First-principles data

We ran revPBE on CdPbSi2O7 (space group C2) and found that its average electron effective mass is 0.35 mₑ.
When trigonal ordered CrW$_{0.5}$Mo$_{0.5}$N$_{2}$ (space group P3m1, trigonal) is calculated with PET-OMat-S (machine-learned potential), the Voigt–Reuss–Hill shear modulus is 187.6 GPa, the Young's modulus E in the Hill approximation is 462.0 GPa, the single-crystal elastic constant C11 is 502.5 GPa, the single-crystal elastic constant C12 is 149.4 GPa, the single-crystal elastic constant C13 is 150.6 GPa and the single-crystal elastic constant C33 is 699.9 GPa.
We ran mBJ on tetragonal ordered AlP$_{0.75}$As$_{0.25}$ (space group P$\bar{4}$m2, tetragonal) (+2.25% biaxial strain in (001), no Poisson relaxation) (remark: doubtful) and found that its average electron effective mass is 0.39 mₑ.
We ran r2SCAN on Hg2TeS (space group P-4m2) and found that its cell volume per atom is 30.7 Å³ per atom.